Calculated properties

formula  case  method  remark  result
gaseous SnMe3(iPr)  name: isopropyltrimethyltin  G0W0@ωB97X-D3(BJ)//ωB97X-D3(BJ)  not checked against measurements  ionisation energy of occupied level 8, counted from the highest, degenerate levels grouped 15.2 eV; ionisation energy of occupied level 9, counted from the highest, degenerate levels grouped 15.6 eV; ionisation energy of occupied level 10, counted from the highest, degenerate levels grouped 18.9 eV; ionisation energy of occupied level 11, counted from the highest, degenerate levels grouped 21.7 eV; ionisation energy of occupied level 12, counted from the highest, degenerate levels grouped 22.2 eV; ionisation energy of occupied level 13, counted from the highest, degenerate levels grouped 22.2 eV
gaseous Ga(OH)(Me-amd)2  name: bis(N,N'-dimethylacetamidinato)(hydroxo)gallium  G0W0@ωB97X-D3(BJ)//ωB97X-D3(BJ)  not checked against measurements  ionisation energy of occupied level 8, counted from the highest, degenerate levels grouped 12.3 eV; ionisation energy of occupied level 9, counted from the highest, degenerate levels grouped 13.5 eV; ionisation energy of occupied level 10, counted from the highest, degenerate levels grouped 14.0 eV; ionisation energy of occupied level 11, counted from the highest, degenerate levels grouped 14.3 eV; ionisation energy of occupied level 12, counted from the highest, degenerate levels grouped 14.4 eV; ionisation energy of occupied level 13, counted from the highest, degenerate levels grouped 14.6 eV
gaseous GaCl2I  name: dichloroiodogallium  G0W0@ωB97X-D3(BJ)//ωB97X-D3(BJ)  not checked against measurements  ionisation energy of occupied level 8, counted from the highest, degenerate levels grouped 21.7 eV; ionisation energy of occupied level 9, counted from the highest, degenerate levels grouped 24.9 eV; ionisation energy of occupied level 10, counted from the highest, degenerate levels grouped 25.5 eV; ionisation energy of occupied level 11, counted from the highest, degenerate levels grouped 28.2 eV; ionisation energy of occupied level 12, counted from the highest, degenerate levels grouped 28.3 eV
gaseous SnHEt3  name: triethylhydridotin  G0W0@ωB97X-D3(BJ)//ωB97X-D3(BJ)  not checked against measurements  ionisation energy of occupied level 8, counted from the highest, degenerate levels grouped 15.4 eV; ionisation energy of occupied level 9, counted from the highest, degenerate levels grouped 15.8 eV; ionisation energy of occupied level 10, counted from the highest, degenerate levels grouped 20.1 eV; ionisation energy of occupied level 11, counted from the highest, degenerate levels grouped 23.9 eV
gaseous AlH3(NHMe2)  name: (dimethylamine)trihydridoaluminium  G0W0@ωB97X-D3(BJ)//ωB97X-D3(BJ)  not checked against measurements  ionisation energy of occupied level 8, counted from the highest, degenerate levels grouped 18.3 eV; ionisation energy of occupied level 9, counted from the highest, degenerate levels grouped 22.4 eV; ionisation energy of occupied level 10, counted from the highest, degenerate levels grouped 24.2 eV; ionisation energy of occupied level 11, counted from the highest, degenerate levels grouped 30.0 eV
gaseous AlBr3(thf)  name: tribromo(tetrahydrofuran)aluminium  G0W0@ωB97X-D3(BJ)//ωB97X-D3(BJ)  not checked against measurements  ionisation energy of occupied level 8, counted from the highest, degenerate levels grouped 13.5 eV; ionisation energy of occupied level 9, counted from the highest, degenerate levels grouped 13.7 eV; ionisation energy of occupied level 10, counted from the highest, degenerate levels grouped 14.0 eV; ionisation energy of occupied level 11, counted from the highest, degenerate levels grouped 15.0 eV; ionisation energy of occupied level 12, counted from the highest, degenerate levels grouped 15.8 eV; ionisation energy of occupied level 13, counted from the highest, degenerate levels grouped 16.4 eV
gaseous BiOCl  name: chlorooxobismuth  G0W0@ωB97X-D3(BJ)//ωB97X-D3(BJ)  not checked against measurements  ionisation energy of occupied level 8, counted from the highest, degenerate levels grouped 24.6 eV; ionisation energy of occupied level 9, counted from the highest, degenerate levels grouped 27.5 eV
gaseous CH2FBr  name: bromofluoromethane  G0W0@ωB97X-D3(BJ)//ωB97X-D3(BJ)  not checked against measurements  ionisation energy of occupied level 8, counted from the highest, degenerate levels grouped 22.6 eV; ionisation energy of occupied level 9, counted from the highest, degenerate levels grouped 26.0 eV; ionisation energy of occupied level 10, counted from the highest, degenerate levels grouped 38.4 eV
gaseous InCl2(OMe)  name: dichloro(methoxo)indium  G0W0@ωB97X-D3(BJ)//ωB97X-D3(BJ)  not checked against measurements  ionisation energy of occupied level 8, counted from the highest, degenerate levels grouped 15.2 eV; ionisation energy of occupied level 9, counted from the highest, degenerate levels grouped 15.6 eV; ionisation energy of occupied level 10, counted from the highest, degenerate levels grouped 16.3 eV; ionisation energy of occupied level 11, counted from the highest, degenerate levels grouped 22.1 eV; ionisation energy of occupied level 12, counted from the highest, degenerate levels grouped 24.5 eV; ionisation energy of occupied level 13, counted from the highest, degenerate levels grouped 26.1 eV
gaseous Te(vinyl)2  name: divinyltellurium  G0W0@ωB97X-D3(BJ)//ωB97X-D3(BJ)  not checked against measurements  ionisation energy of occupied level 8, counted from the highest, degenerate levels grouped 16.0 eV; ionisation energy of occupied level 9, counted from the highest, degenerate levels grouped 17.8 eV; ionisation energy of occupied level 10, counted from the highest, degenerate levels grouped 19.2 eV; ionisation energy of occupied level 11, counted from the highest, degenerate levels grouped 20.4 eV; ionisation energy of occupied level 12, counted from the highest, degenerate levels grouped 24.3 eV; ionisation energy of occupied level 13, counted from the highest, degenerate levels grouped 24.7 eV
gaseous SbH2(NEt2)  name: (diethylamido)dihydridoantimony  G0W0@ωB97X-D3(BJ)//ωB97X-D3(BJ)  not checked against measurements  ionisation energy of occupied level 8, counted from the highest, degenerate levels grouped 13.6 eV; ionisation energy of occupied level 9, counted from the highest, degenerate levels grouped 14.4 eV; ionisation energy of occupied level 10, counted from the highest, degenerate levels grouped 15.5 eV; ionisation energy of occupied level 11, counted from the highest, degenerate levels grouped 16.0 eV; ionisation energy of occupied level 12, counted from the highest, degenerate levels grouped 17.7 eV; ionisation energy of occupied level 13, counted from the highest, degenerate levels grouped 19.6 eV
gaseous SnMe2F2  name: difluorodimethyltin  G0W0@ωB97X-D3(BJ)//ωB97X-D3(BJ)  not checked against measurements  ionisation energy of occupied level 8, counted from the highest, degenerate levels grouped 17.1 eV; ionisation energy of occupied level 9, counted from the highest, degenerate levels grouped 23.3 eV; ionisation energy of occupied level 10, counted from the highest, degenerate levels grouped 35.0 eV
gaseous Ge(O)Me2  name: dimethyloxogermanium  G0W0@ωB97X-D3(BJ)//ωB97X-D3(BJ)  not checked against measurements  ionisation energy of occupied level 8, counted from the highest, degenerate levels grouped 23.1 eV; ionisation energy of occupied level 9, counted from the highest, degenerate levels grouped 23.6 eV; ionisation energy of occupied level 10, counted from the highest, degenerate levels grouped 27.2 eV
gaseous Al(MeCp)Me2  name: dimethyl(methylcyclopentadienyl)aluminium  G0W0@ωB97X-D3(BJ)//ωB97X-D3(BJ)  not checked against measurements  ionisation energy of occupied level 8, counted from the highest, degenerate levels grouped 13.4 eV; ionisation energy of occupied level 9, counted from the highest, degenerate levels grouped 13.7 eV; ionisation energy of occupied level 10, counted from the highest, degenerate levels grouped 14.1 eV; ionisation energy of occupied level 11, counted from the highest, degenerate levels grouped 14.8 eV; ionisation energy of occupied level 12, counted from the highest, degenerate levels grouped 15.1 eV; ionisation energy of occupied level 13, counted from the highest, degenerate levels grouped 16.9 eV